Calculations on Mg3TiPt12 [P4/mmm] with r2SCAN yield a d_NN(Pt–Pt) of 2.74 Å, a shortest Ti–Pt distance of 2.74 Å and a shortest Mg–Pt distance of 2.76 Å.
With r2SCAN, we obtain for Sr2YIrO6 [Fm-3m] a shortest Ir–O distance of 1.94 Å, a shortest Y–O distance of 2.17 Å and a shortest Sr–O distance of 2.91 Å.
With r2SCAN, we obtain for ScHf3Ni12 [P4/mmm] an ε″ (interband, 0.5 eV) of 2.6, an ε″ (interband, 0.75 eV) of 6.1, an ε″ (interband, 1 eV) of 14, an ε″ (interband, 1.25 eV) of 19, an ε″ (interband, 1.5 eV) of 33 and an ε″ (interband, 2 eV) of 43.
With r2SCAN, we obtain for Ti3As [I-4] a shortest Ti–As distance of 2.56 Å.
With r2SCAN, we obtain for FeCo2 [I4/mmm] a Fe 3d orbital occupancy per atom of 6.7, a barycentre of the filled part of the Fe 3d band referenced to the Fermi energy of -2.83 eV, a Co 3d orbital occupancy per atom of 7.8 and a barycentre of the filled part of the Co 3d band referenced to the Fermi energy of -2.72 eV.
Calculations on Lu6RuO12 [R-3] with r2SCAN yield a Lu 5d PDOS at E_F (states/eV/Lu atom) of 0.037, a Lu 4f PDOS at E_F (states/eV/Lu atom) of 0.15, a Ru 4d PDOS at E_F (states/eV/Ru atom) of 1.91 and an O 2p PDOS at E_F (states/eV/O atom) of 0.50.
Calculations on Sr3SeS2 [P-3m1] with r²SCAN+rVV10 shifted to the HSE06 gap yield a threshold energy for direct absorption of 1 per micrometer of 3.74 eV, a computed onset–gap separation (E_onset − E_gap) of 0.55 eV, a threshold energy for direct absorption of 10 per micrometer of 3.96 eV, a direct absorption coefficient at 589 nm of 0.00 per μm and an ideal solar conversion efficiency of a 0.5 micron thick PV cell without phonon-assisted absorption of 0.3 %.
Calculations on Zr2Ni4ZnAl [P-3m1] with r2SCAN yield an unsigned quadrupole coupling constant (QCC) of Zn of 20.6 MHz, a highest zero-field quadrupole resonance frequency of the Zn nuclei of 6.19 MHz, a V_zz(Al) of 3.67 ×10²¹ V/m², a (V_xx − V_yy)/V_zz at the Al site of 0.00, an unsigned quadrupole coupling constant (QCC) of Al of 13.0 MHz and a highest zero-field quadrupole resonance frequency of the Al nuclei of 3.90 MHz.
Calculations on RbLiBeTe2 [I-4m2] with r²SCAN+rVV10 yield a Bader partial charge averaged over Rb sites of 0.80 e, a Bader partial charge averaged over Li sites of 0.86 e, a Bader partial charge averaged over Be sites of 1.51 e and a Bader partial charge averaged over Te sites of -1.58 e.
With r2SCAN, we obtain for Ag2SnSe2 [R-3m] a free-carrier plasma frequency of 1.28 eV, a √⟨v_F²⟩ of 3.89 ×10⁵ m/s, a ρ_0λ product of 121 ×10⁻¹⁶ Ω m², a lowest plasma frequency ω_p of 1.24 eV, an ω_p,max of 1.30 eV and an electrical resistivity times electron mean free path (ρ·λ) for transport along the best axis of 119 ×10⁻¹⁶ Ω m².
With r²SCAN+U shifted to the HSE06 gap, we obtain for CoMnAlO4 [P4122] a refractive index extrapolated to infinite wavelength of 2.11, a high-frequency dielectric constant ε_∞ of 4.44, a 589 nm refractive index of 2.20, a long-wavelength refractive-index anisotropy of 0.005, a Δn at 589 nm of 0.011 and an Abbe number of 13.
With r2SCAN, we obtain for InIrO4 [P21/c] an elastic modulus c11 of 271 GPa, an elastic modulus c12 of 167 GPa, an elastic modulus c13 of 149 GPa, an elastic modulus c22 of 256 GPa, an elastic modulus c23 of 185 GPa and an elastic modulus c33 of 373 GPa.
With r2SCAN, we obtain for LaAg3F6 [P21/c] a valence-band separation E_v1 − E_v2 of 0.00 eV.
With r²SCAN+rVV10, we obtain for C6H7NO3S [Pca21] a m_e* of 4.70 m_0.
Calculations on Tl4OsO5 [I4] with r²SCAN+rVV10 yield a valence-band separation E_v1 − E_v2 of 1.64 eV.
Calculations on Pb2CdNpO6 [P21/c] with r²SCAN shifted to the HSE06 gap yield a refractive index along c* at a wavelength of 589 nm of 2.35, a real part of the refractive index for E ∥ b at 589 nm of 2.40 and a refractive index n_a at 589 nm of 2.44.
Calculations on CeTaV2O6 [R3] with r²SCAN+U yield a density of states effective mass for electrons of 7.9 m_0, a N_C (300 K) of 5.6e+20 cm⁻³, an energy difference from the first conduction band to the next with the same spin of 0.12 eV, a separation between E_c↑ and E_c↓ of 0.11 eV, a hole DOS effective mass of 30 m_0 and an effective valence band density of states (300 K) of 4.1e+21 cm⁻³.
Calculations on Sr2Ir12Si7 [P-3] with r2SCAN yield an avg. Bader vol. (Sr) of 15.3 Å^3, an avg. Bader vol. (Ir) of 19.1 Å^3 and an avg. Bader vol. (Si) of 9.0 Å^3.
Calculations on La2Au4Ga3Al [P-4m2] with r2SCAN yield a La 5d orbital occupancy per atom of 2.1, a barycentre of the filled part of the La 5d band referenced to the Fermi energy of -2.39 eV, a La 4f orbital occupancy per atom of 0.2, a barycentre of the filled part of the La 4f band referenced to the Fermi energy of -1.93 eV, an Au 5d orbital occupancy per atom of 9.5 and a barycentre of the filled part of the Au 5d band referenced to the Fermi energy of -5.19 eV.
With HSE06, we obtain for RbCdScCl6 [P-31c] a computed minimum vertical gap between the valence and conduction bands of 5.27 eV and a computed band gap including spin-orbit coupling of 5.25 eV.
With r2SCAN, we obtain for Pd2InGa5 [Immm] a Fermi-level density of states of 0.33 per eV per atom.
Calculations on Ce3Pb5Sn2 [Cmmm] with r2SCAN yield a Bader partial charge averaged over Ce sites of 1.33 e, a Bader partial charge averaged over Pb sites of -0.45 e and a Bader partial charge averaged over Sn sites of -0.86 e.
With r²SCAN+U+rVV10, we obtain for CsTlWBr6 [P-31c] a Cs 5p orbital occupancy per atom of 6.0, a centroid of the occupied Cs 5p PDOS (E_VBM = 0) of -7.39 eV, a Tl 6s orbital occupancy per atom of 2.0, a centroid of the occupied Tl 6s PDOS (E_VBM = 0) of -3.79 eV, a Tl 6p orbital occupancy per atom of 0.8 and a W 5d orbital occupancy per atom of 4.3.
Calculations on Ca2Pd3Ga5 [Ibam] with r2SCAN yield a real part of the relative permittivity at 633 nm of -11 and an imaginary permittivity ε″ at 633 nm of 14.
With r2SCAN, we obtain for Co4PdPt5 [P4/mmm] an absolute local spin moment on Co including SOC of 2.21 μB, an absolute local spin moment on Pd including SOC of 0.20 μB, an absolute local spin moment on Pt including SOC of 0.38 μB and a spin contribution to the total magnetic moment with SOC of 10.35 μB per formula unit.
With r2SCAN, we obtain for BaCu2Ge3O9·H2O [Cmcm] a formation energy from the elements of -1.67 eV per atom.
With r2SCAN, we obtain for Na2U2HfS6 [C2/m] a shortest Hf–S distance of 2.57 Å, a shortest U–S distance of 2.78 Å and a shortest Na–S distance of 2.87 Å.
With HSE06, we obtain for TlFeMo2O8 [P-3m1] a largest unsigned sphere-projected magnetic moment among iron sites of 4.08 μB.
Calculations on RhPd2Sb6 [P-31m] with r2SCAN yield a Fermi-level density of states of 0.40 per eV per atom.
Calculations on MgZrZn [I4mm] with r2SCAN yield a magnetization of 0.099 T and a spin polarization of the density of states at the Fermi level of -30 %.
With r²SCAN+rVV10, we obtain for CsHgAsCl6 [P312] a m_e* of 1.40 m_0.
With r²SCAN shifted to the HSE06 gap with spin–orbit coupling, we obtain for RbNaTlBi [R3m] a refractive index extrapolated to infinite wavelength of 4.28, a high-frequency dielectric constant ε_∞ of 18.3, a 589 nm refractive index of 3.11, a long-wavelength refractive-index anisotropy of 1.294, a Δn at 589 nm of 0.302 and a threshold energy for direct absorption of 1 per micrometer of 0.45 eV.